Simulation summary

Task: estimate the HSE result for a neutral Ag vacancy in Mg9AgIn2 (P4/mmm) (48-atom cell, from the pure elements) (remark: doubtful: it includes the strain energy of another functional's geometry).
Answer: formation energy 1.1 eV

Task: estimate the PET-MAD-S 1.6 (machine-learned potential) result for a neutral v_Rh center (12-fold site) in As₃GeRh₆Sr (P-6m2, No. 187) (33-atom supercell, referenced to the pure elements).
Answer: formation energy 1.1 eV

Task: estimate the r2SCAN+SOC result for a neutral Li_As center in As₂BaLi₂ (I4/mmm, No. 139) (45-atom supercell, referenced to the pure elements).
Answer: formation energy 2.1 eV

Q: What does vdW-DF2 give for a neutral v_Pt center in Co₄NbPt (F-43m, No. 216) (24-atom supercell, referenced to the pure elements) (remark: doubtful: it includes the strain energy of another functional's geometry)?
A: The formation energy is 1.8 eV.

Q: What does PET-OMat-S (machine-learned potential) give for a neutral B interstitial in Fe3Co5 (R-3m) (32-atom cell, Fe-rich)?
A: The formation energy is 1.1 eV.

Q: What does AM05 give for a neutral H interstitial in Sr5Sn3 (Fmmm) (32-atom cell, Sn-rich) (remark: doubtful: it includes the strain energy of another functional's geometry)?
A: The formation energy is -0.6 eV.

Q: What does AM05 give for a neutral Cᵢ center in Ni₂W (P6/mmm, No. 191) (nickel-rich, 36 atoms/cell) (remark: doubtful: it includes the strain energy of another functional's geometry)?
A: The formation energy is 0.2 eV.

Q: What does vdW-DF3-opt1 give for a neutral v_Se center (next to 1 Cd and 3 Zn) in ordered Cd₀.₂₅Zn₀.₇₅S₀.₅Se₀.₅ (R3m, No. 160) (32-atom supercell, referenced to the pure elements) (remark: doubtful: it includes the strain energy of another functional's geometry)?
A: The formation energy is 3.3 eV.

Q: What does GGA-PBEsol give for a neutral S_Pb center in ordered PbSnS₁.₅Te₀.₅ (P-1, No. 2) (32-atom supercell, referenced to the pure elements)?
A: The formation energy is 1.9 eV.

Q: What does HSE give for a neutral Srᵢ center in AlPtSr₂ (R3m, No. 160) (28-atom supercell, referenced to the pure elements) (remark: doubtful: it includes the strain energy of another functional's geometry)?
A: The formation energy is 1.9 eV.

Task: estimate the GGA-PBEsol result for a neutral Ni-on-Pd antisite in MnPdNi4 (F-43m) (24-atom cell, from the pure elements).
Answer: formation energy 0.6 eV

Q: What does LDA give for a neutral v_Ga center (next to 4 P) in ordered In₀.₂₅Ga₀.₇₅P₀.₇₅Sb₀.₂₅ (Pm, No. 6) (32-atom supercell, referenced to the pure elements) (remark: doubtful: it includes the strain energy of another functional's geometry)?
A: The formation energy is 3.7 eV.

Task: estimate the TM result for a neutral v_Hg center in HgNaSe (C2/m, No. 12) (24-atom supercell, referenced to the pure elements) (remark: doubtful: it includes the strain energy of another functional's geometry).
Answer: formation energy 0.9 eV

Task: estimate the r2SCAN+rVV10 result for a neutral v_Ge center in AlC₂GeTi₄ (P-6m2, No. 187) (32-atom supercell, referenced to the pure elements) (remark: doubtful: it includes the strain energy of another functional's geometry).
Answer: formation energy 2.4 eV

Task: estimate the HSE result for a neutral Rh vacancy in Ca2Rh3Zn (R-3m) (24-atom cell, from the pure elements) (remark: doubtful: it includes the strain energy of another functional's geometry).
Answer: formation energy 1.4 eV

Q: What does GGA-PBEsol give for a neutral v_Pd center in NiPd₂Zn (P4/mmm, No. 123) (32-atom supercell, referenced to the pure elements)?
A: The formation energy is 1.7 eV.